1. Au2In(101) slab (I4/mcm), 6.8 Å thick film: r2SCAN meta-GGA surface formation energy 0.7 J/m^2
2. Ba2AuAg3Sn4 (C222), Cs substituting for Ba, 1 in 6: r2SCAN+D3(BJ)-ATM electronic DOS in a window of about ±0.4 eV centered on the Fermi energy 0.469 states/eV per atom
3. Co8Mn (I4/mmm): MEAM (force field) (remark: without LO-TO splitting) ω_max(Γ) 245 cm⁻¹
4. β-lithium orthotantalate, Ge-for-Ta substitution, 1 out of 4: DD-r2SCANH calculated energy gap between occupied and unoccupied states 3.598 eV, net spin magnetisation per cell 1 Bohr magnetons, maximum site-projected spin moment 0.482 Bohr magnetons
5. Zr3Ir2AuAl3 (P-62m): r2SCAN meta-GGA cell volume per atom 18 A^3/atom
6. HHfITe (R3m): TASK conduction-band effective mass 0.75 mₑ
7. InCrO3 (Pnma), (001) surface, 5.2 Å film: r2SCAN meta-GGA (remark: not the ground state) EA 4.5 eV
8. CaRhIrSn2 (P4/nmm), (100) surface, 8.8 Å film: DFT-LDA vacuum work function 4.3 eV